DFT (r2SCAN) run on YCoO3 (Pnma) finished: shear modulus = 108 GPa, Young's modulus = 279 GPa
r2SCAN+rVV10 run on Ag3SnTe3 (R-3) finished: shear modulus = 16 GPa, Young's modulus = 43 GPa
DFT (r2SCAN) run on ScReSi (Pnma) finished: shear modulus = 103 GPa, Young's modulus = 260 GPa
DFT (r2SCAN) run on CuTe8S7O32 (P1) finished: shear modulus = 12 GPa, Young's modulus = 29 GPa
DFT (r2SCAN) run on Ta2Ge (I4/mmm) finished: shear modulus = 99 GPa, Young's modulus = 254 GPa
DFT (r2SCAN) run on SrGe2O5 (Cmce) finished: shear modulus = 67 GPa, Young's modulus = 169 GPa
DFT (r2SCAN) run on HfRuP (P-62m) finished: shear modulus = 100 GPa, Young's modulus = 262 GPa
r2SCAN+rVV10 run on rock-salt CaSe (Fm-3m) finished: shear modulus = 37 GPa, Young's modulus = 91 GPa
r2SCAN+U run on Sr7Cu8FeO16 (Fmm2) finished: shear modulus = 63 GPa, Young's modulus = 158 GPa
DFT (r2SCAN) run on Tb2RhAl4Si2 (I4/mmm) finished: shear modulus = 68 GPa, Young's modulus = 166 GPa
DFT (r2SCAN) run on CdInON (Pca21) finished: shear modulus = 34 GPa, Young's modulus = 92 GPa
DFT (r2SCAN) run on ScRh3Ga2 (Cmmm) finished: shear modulus = 75 GPa, Young's modulus = 198 GPa
DFT (r2SCAN) run on Zn15MoO16 (Cm) finished: shear modulus = 37 GPa, Young's modulus = 102 GPa
DFT (r2SCAN) run on Zr4GaC2 (P63/mmc) finished: shear modulus = 80 GPa, Young's modulus = 200 GPa
r2SCAN+rVV10 run on MgHg2Se3 (Cc) finished: shear modulus = 14 GPa, Young's modulus = 38 GPa
r2SCAN+rVV10 run on Sb4As2Se3 (C2/m) finished: shear modulus = 21 GPa, Young's modulus = 53 GPa